First-principles data

We ran rev-vdW-DF2 on splitting of Al(CH2CHCH2)I* into AlI* + CH2CHCH2* on the mixed aluminum/iridium-terminated IrAl(110) surface (remark: this method puts whole depositions too far uphill) and found that its energy of reaction with all species adsorbed separately is -0.44 eV. We ran HSE06 on r2SCAN+rVV10 geometries on the 2-cation-layer free-standing (111) slab of cubic P-43m HfO2 (nothing adsorbed on either face) (remark: not checked against measurements) and found that its total energy of the corresponding bulk phase relative to the bulk m-phase (P21/c) is 183.9 meV per cation. When Nb on Al's site in a stack of amorphous Al2O3 between Mo(110) electrodes with 6.2 more O per nm² (2.1 Å from the electrode's outer plane at interface 1, at a site bonded to 5 O, 8.9×10¹³ per cm²) is calculated with LAK (remark: one site in one model), the number of electrons the electrode gains from the defect, from Bader analysis is 0.25 and the Bader partial charge of Nb is 2.07 e. We ran ωB97M-V/SMD//B3LYP-D4 on TS2 for Ge–Sn cleavage in Ge(OH)3-SnH3 (GeSn cluster model) by F⁻ in water (3 further explicit waters, etchant at 1 mol/L, associative path; at this point: Ge-Sn breaks) and found that its WBI(Ge–Sn_leaving) is 0.13, its IAO charge on the central Ge atom is 1.79 e and its q_IAO(leaving Sn) is -0.17 e. We ran PBEsol ΔSCF on HSE06 geometries on a Hf atom (bonded to 5 O at 2.04 to 2.17 Å and 1 Si at 2.79 Å; 2.1 Å from the defect's centre; 1.2 Å into the monoclinic HfO2 from the interface) at an O vacancy (charge 0; 0.5 Å into the monoclinic HfO2 from the interface) in a stack of m-HfO2(001) on a-SiO2 (remark: atoms' shifts narrowly missed their lab check; one small model of the interface; the frozen core made Hf's shifts 21% too large in test molecules) and found that its Hf 4f XPS chemical shift from the mean line inside the monoclinic HfO2 layer of the defect-free stack is 0.12 eV, its Hf 4f initial-state BE shift relative to the average for atoms inside pristine monoclinic HfO2 is 0.21 eV and its final-state contribution to the Hf 4f core-level shift relative to the average line inside defect-free monoclinic HfO2 is -0.09 eV. We ran ωB97M-V//ωB97X-D3(BJ) on the gas-phase dissociation SnOI2 → SnI2 + O (remark: not checked against measurements) and found that its 0 K bond dissociation energy is 2.45 eV. When MoO2Cl2 adsorbed on a full inhibitor layer of HCOOH (bound by HCOOH + NH2* → CHO2* + NH3; 4.3 per nm²), less one molecule per cell, on amorphous Si3N4 with 4.3 NH2 and 4.3 NH per nm² (1.16 nm² cell) is calculated with ωB97M-V//r2SCAN+rVV10 (remark: not checked against measurements; one patch of a glass that a learned potential made; the slab has a lower form), the molecular ΔE_ads (negative for binding) is -1.25 eV. When the stacking fault on (1 1 0) with displacement vector 1/4[1 -1 1] in C11b WSi2 is calculated with LAK + Landauer transport (remark: the same calculation in r2SCAN missed its lab check on pure metals' clean boundaries; sensitive to the cell, as the crystal has few channels), the resistance-area product is 30.2 fΩ m², the average probability of electron reflection is 79.5 % and the Landauer conductance per unit area is 0.02631 ×10¹⁵ S/m².